Computed values

Ge substituting for one Ru atom at a depth of 4.3 Å in Al-terminated RuAl(100)
functional: rev-vdW-DF2
vertical position of Ge above the clean surface's outermost atoms: -4.32 angstrom
distance of Ge from the ideal lattice position: 0.02 angstrom
d_min(Ge–Al): 2.71 angstrom
d_min(Ge–Ru): 2.87 angstrom
Ge Bader charge: -0.76 e
maximum displacement of the host atoms: 0.16 angstrom

zirconium nitride (No. 225), bound Cl–vacancy pair, with the vacancy on the Zr site,, Cl next to 6 N and 4 Zr
functional: r2SCAN
remark: rough, from a coarse k-mesh
relaxation volume: 7.9 Å³

the aqueous cleavage of the Si-Si bond of Si(SiH3)(NH2)(OH)-SiH3 (a cluster model of silicon with nitrogen) by water, 3 further explicit waters, in pure water, associative path
functional: DLPNO-CCSD(T)/CBS//B3LYP-D4 plus ωB97M-V/SMD solvation
remark: this method missed its lab check
activation free energy at 25 °C (largest rise from the reactants or any earlier minimum): 83.1 kJ/mol
log10 of the per-bond transition state theory rate in s⁻¹ at 25 °C in pure H2O: -1.8

gas-phase reaction of Pt(CH3)2 with H2O giving the oxidative-addition product PtH(CH3)2(OH)
functional: PW6B95-D3(BJ)//ωB97X-D3(BJ)
remark: the same calculation in ωB97M-V missed its lab check on activation energies
enthalpy of activation at 298 K (singlet pathway, from separated reactants): 78.1 kJ/mol

reaction of SiH2F(GeH3) with H2O2 in water to give H2O and SiHF(OH)(GeH3), undissociated molecules at 1 mol/L in pure water, no explicit solvent
functional: LC-ωPBE-D3(BJ)/SMD//B3LYP-D4
remark: checked against only a few measurements
reaction free energy at 25 °C: -440.0 kJ/mol

amorphous WO3 with 4.1 OH per nm² (a model of tungsten's native oxide), reaction O-H* + HfCl4 → O-HfCl3* + HCl at a full inhibitor layer of acetic acid (bound by AcOH + OH* → C2H3O2* + H2O; 3.4 per nm²), less one molecule per cell,, 1.46 nm² cell, gas at 10 Pa
functional: transition-state theory on rev-vdW-DF2//r2SCAN+rVV10
remark: not checked against measurements; a structure isn't fully relaxed; one patch of a glass that a learned potential made; other bonds change too; with estimated vibrations
log10 of the net turnover frequency in s⁻¹ at 150 °C, neglecting competing reactions: 2.4
log10 of the net turnover frequency in s⁻¹ at 250 °C, neglecting competing reactions: 2.3
log10 of the net turnover frequency in s⁻¹ at 350 °C, neglecting competing reactions: 2.0

beta-Si3N4 (P63/m), P on N's site, on the N site with 3 Si neighbours at a mean 1.74 Å, net spin 1 μB at charge -1 and 0 μB at charge -2, in a metastable form at charge -1
functional: HSE06 + one-dimensional multiphonon theory
remark: one charge is never the lowest (negative U); depends on where the coupling is taken; such values missed their lab check badly, and real capture can be far faster
electron capture cross-section σn at 300 K via direct multiphonon emission, defect charge q = -1 before capture: 9.8e-19 cm²
electron capture cross-section σn at 150 K via direct multiphonon emission, defect charge q = -1 before capture: 5.6e-20 cm²
electron capture cross-section σn at 450 K via direct multiphonon emission, defect charge q = -1 before capture: 5.6e-18 cm²
direct multiphonon rate coefficient for electron capture at T = 300 K into the defect with initial charge q = -1: 1.4e-11 cm³/s
thermal activation energy of σn near 300 K, electron capture at q = -1: 0.11 eV

low-density a-InGaZnO4 (ρ = 5.53 g/cm³), H atom (of a hydroxyl; nearest O at 0.967 and 2.27 Å; its O has Zn at 1.96 Å (which has 5 O), In at 2.12 Å (4 O)) at interstitial H (charge -1; as a hydroxyl; nearest metals Zn at 2.4 Å, Ga at 2.5 Å, In at 2.5 Å, In at 2.8 Å and Ga at 3.2 Å)
functional: HSE06 on r2SCAN geometries
remark: such values missed their lab check, which had only other elements; a learned potential made the glass; metals trap two of the electrons, and in HSE06 such forms are almost never as stable as charge +1; includes a lasting rearrangement of the glass
²H C_Q: 0.297 MHz
EFG tensor asymmetry: 0.04

amorphous In-Ga-Zn-O (In:Ga:Zn = 2:3:1), O atom (bonded to 2 In, 1 Ga and 1 Zn at 1.88 to 2.28 Å), defect-free, quenched sample 2
functional: r2SCAN with semicore states
remark: such values missed their lab check; a learned potential made the glass
nuclear quadrupole coupling constant C_Q of ¹⁷O: -3.01 MHz

In(CH3)3/GaAs(110) (clean surface), coverage 0.74 per nm², intact
functional: r2SCAN+rVV10
remark: partly dissociated, with a bond stretched by over 18%; at best metastable, as a reacted form is lower in r2SCAN+rVV10
net Bader charge of the adsorbate: 0.04 e
vacuum energy level shift on adsorption: -0.58 eV

α-quartz silica, Li–C defect pair (Li(i)–C(O)), charge -1, C1 symmetry, local vibrational mode: the only one, in a phonon gap
functional: r2SCAN
mode kinetic energy fraction on the defect C: 0.49
kinetic energy distribution (KED) fraction for one silicon atom 1.77 Å from the defect's carbon: 0.07
fraction of the mode's kinetic energy on a Si atom 1.75 Å from the defect's C atom (larger fraction of 2 such atoms): 0.05
fraction of the mode's kinetic energy on a Si atom 1.75 Å from the defect's C atom (smaller fraction of 2 such atoms): 0.02
inclination to the c axis of the motion of the carbon atom in the defect: 57 deg

PF3 on Al/Ni-terminated NiAl(110) with 4.9 preadsorbed Al(CH3) per nm², 1.64 nm² cell
functional: RPBE//rev-vdW-DF2
remark: the same calculation in rev-vdW-DF2 missed its lab check on clean surfaces; the clean surface's cell may differ in width
adsorption energy penalty vs. the clean surface (positive = weaker binding): 0.24 eV

scandium trialuminide (No. 221), O interstitial (O(i))
functional: RPBE
remark: not checked against measurements
formation energy relative to the most stable O site in the extreme Al-rich limit, where a native defect has zero formation energy: 0.22 eV
formation energy relative to the most stable O site in the extreme Sc-rich limit, where a native defect has zero formation energy: 0.00 eV
formation energy relative to the most stable O site, at the midpoint of the chemical potential range: 0.00 eV

copper (No. 225), type A step (close-packed edge, {100}-type riser) between (111) terraces, unreconstructed, one layer high, from the vicinal (557) surface with terraces 12.4 Å wide
functional: LDA on rescaled PBEsol geometries
remark: the same calculation in r2SCAN+rVV10 missed its lab check
E_step per period along the step: 334 meV
step energy per unit length: 133.9 meV/Å

SiH3(NMe2) adsorbed on bare Ta(110), coverage 0.81 per nm², intact
functional: r2SCAN+rVV10
remark: at best metastable, as a reacted form is lower in r2SCAN+rVV10
net Bader charge of the adsorbate: -0.98 e
Δφ upon adsorption: -0.71 eV

transfer of the cyclo-C(CHCH3)CHCHCHCHCH ligand from the Ru adatom of Ru(cyclo-C(CHCH3)CHCHCHCHCH)* to the Ru(10-11) surface
functional: harmonic transition-state theory on RPBE//rev-vdW-DF2
remark: close to its periodic image, so may depend on the cell's size
log10(kf/s⁻¹) at 200 °C: -0.6
log10(kf/s⁻¹) at 300 °C: 1.7
log10(kf/s⁻¹) at 400 °C: 3.3
log10 of the reverse rate constant in s⁻¹ at 300 °C, per site at unit coverages: 0.3